First-principles data

Formula  Symmetry  System  Method  Remark  Kink creation energy [meV]  Estimated mean separation of thermally excited kinks (25 °C, independent-kink approximation) [nm]  Estimated mean separation of thermally excited kinks (200 °C, independent-kink approximation) [nm]  Estimated mean separation of thermally excited kinks (400 °C, independent-kink approximation) [nm]
Ir  Fm-3m  kink in the B step (close-packed, with a triangular microfacet) on the (111) surface, unreconstructed, from the vicinal (9 11 5) surface with kinks 6.8 Å apart and terraces 7.8 Å wide  DFT-PBEsol  the same calculation in r2SCAN+rVV10 missed its lab check; not converged with the slab's thickness or the k-mesh  363  190000  1000  71
Cu  Fm-3m, cubic  kink site along a close-packed A-type step edge (square microfacet) on the (111) face, modeled as a stepped and kinked (15 13 23) surface, not reconstructed, inter-kink distance = 11.4 Å, terrace width = 8.3 Å  LDA on rescaled PBEsol geometries  the same calculation in r2SCAN+rVV10 missed its lab check; not converged with the slab's thickness or the k-mesh  161  66  6.8  2.3